Calculated properties

* AlB3N4 in #44, at 6 GPa: PBE+D3 (remark: doubtful) hole effective mass mh* harmonically averaged over directions 1.137 m_e
* ZrHfO4 in Cmmm: DFT (PBE) hole effective mass mh* harmonically averaged over directions 2.041 m_e